First-principles data

Task: estimate the HSE06 result for the arsenic vacancy in orthorhombic ZnAs.
Answer: transition level ε(+/-) measured from the VBM 0.42 eV, transition level ε(+/-) measured down from the CBM 0.49 eV, transition level ε(-/2-) measured from the VBM 0.50 eV, transition level ε(-/2-) measured down from the CBM 0.40 eV, transition level ε(2-/3-) measured from the VBM 0.51 eV and transition level ε(2-/3-) measured down from the CBM 0.40 eV

Task: estimate the r2SCAN with HSE06 band edges result for O vacancy in SrMoO4 (P21/c) (site 4e at 0.12 0.65 0.61).
Answer: transition level ε(-/2-) measured from the VBM 5.60 eV and transition level ε(-/2-) measured down from the CBM 0.14 eV

Task: estimate the r2SCAN with HSE06 band edges result for a native germanium interstitial in chalcopyrite BeGeP₂ (remark: further charges may be stable).
Answer: transition level ε(3+/2+) measured from the VBM 0.43 eV and transition level ε(3+/2+) measured down from the CBM 1.19 eV

Q: What does HSE06 give for bismuth replacing lanthanum in LaAlO₃ glass (average over sites) (remark: this method failed its lab check; a learned potential made the glass)?
A: The transition level ε(+/0) measured from the VBM is 0.84 eV, the transition level ε(+/0) measured down from the CBM is 4.42 eV, the transition level ε(0/-) measured from the VBM is 4.01 eV and the transition level ε(0/-) measured down from the CBM is 1.25 eV.

Q: What does HSE06 give for hydrogen in an interstitial position in alpha-SnS?
A: The transition level ε(+/-) measured from the VBM is 0.96 eV and the transition level ε(+/-) measured down from the CBM is 0.22 eV.

Task: estimate the HSE06 result for a native boron interstitial in alpha-LaB₃O₆ (remark: further charges may be stable).
Answer: transition level ε(3+/+) measured from the VBM 3.31 eV, transition level ε(3+/+) measured down from the CBM 4.08 eV, transition level ε(+/-) measured from the VBM 4.34 eV, transition level ε(+/-) measured down from the CBM 3.05 eV, transition level ε(-/2-) measured from the VBM 6.06 eV and transition level ε(-/2-) measured down from the CBM 1.33 eV

Task: estimate the HSE06 result for the zirconium vacancy in antipolar orthorhombic ZrO₂ (remark: further charges may be stable).
Answer: transition level ε(2+/+) measured from the VBM 1.06 eV, transition level ε(2+/+) measured down from the CBM 4.32 eV, transition level ε(+/0) measured from the VBM 1.33 eV and transition level ε(+/0) measured down from the CBM 4.05 eV

Q: What does r2SCAN with HSE06 band edges give for W on Ta's site in ZnTaO3F (P-1)?
A: The transition level ε(+/0) measured from the VBM is 4.26 eV, the transition level ε(+/0) measured down from the CBM is 1.71 eV, the transition level ε(0/-) measured from the VBM is 5.09 eV, the transition level ε(0/-) measured down from the CBM is 0.89 eV, the transition level ε(-/3-) measured from the VBM is 5.78 eV and the transition level ε(-/3-) measured down from the CBM is 0.20 eV.

Q: What does HSE06 give for Bi vacancy in Bi2OS2 (P4/nmm) (site 2c at 0.25 0.25 0.63) (remark: further charges may be stable)?
A: The transition level ε(3+/+) measured from the VBM is 0.09 eV, the transition level ε(3+/+) measured down from the CBM is 1.20 eV, the transition level ε(+/3-) measured from the VBM is 0.71 eV and the transition level ε(+/3-) measured down from the CBM is 0.57 eV.

Q: What does DD-RSH-CAM give for hydrogen in an interstitial position in Na₂AuSb (#63)?
A: The transition level ε(+/-) measured from the VBM is 0.67 eV and the transition level ε(+/-) measured down from the CBM is 0.13 eV.

Task: estimate the r2SCAN with HSE06 band edges result for a native oxygen interstitial in CsTa₃O₆(SeO₃)₂ (#164) (remark: further charges may be stable).
Answer: transition level ε(2+/0) measured from the VBM 1.50 eV, transition level ε(2+/0) measured down from the CBM 2.65 eV, transition level ε(0/2-) measured from the VBM 2.00 eV and transition level ε(0/2-) measured down from the CBM 2.14 eV

Task: estimate the HSE06 result for a selenium-on-indium antisite defect in BiInSe₃ (#160) (remark: further charges may be stable).
Answer: transition level ε(+/-) measured from the VBM 0.62 eV and transition level ε(+/-) measured down from the CBM 0.60 eV

Q: What does HSE06 give for O on As's site in Cd2SnSiAs4 (I-4)?
A: The transition level ε(+/-) measured from the VBM is 0.60 eV and the transition level ε(+/-) measured down from the CBM is 0.32 eV.

Task: estimate the HSE06 result for Sb on Sn's site in Cu2ZnSnS4 (I-42m).
Answer: transition level ε(+/0) measured from the VBM 0.57 eV, transition level ε(+/0) measured down from the CBM 0.59 eV, transition level ε(0/-) measured from the VBM 1.11 eV and transition level ε(0/-) measured down from the CBM 0.05 eV

Q: What does HSE06 give for a native hafnium interstitial in Tl₂HfSe₃ (#11) (remark: further charges may be stable)?
A: The transition level ε(4+/3+) measured from the VBM is 0.17 eV, the transition level ε(4+/3+) measured down from the CBM is 0.85 eV, the transition level ε(3+/2+) measured from the VBM is 0.42 eV and the transition level ε(3+/2+) measured down from the CBM is 0.61 eV.

Q: What does r2SCAN with HSE06 band edges give for a native nitrogen interstitial in Mg₂AsN₃ (#36) (remark: further charges may be stable)?
A: The transition level ε(3+/2+) measured from the VBM is 0.32 eV.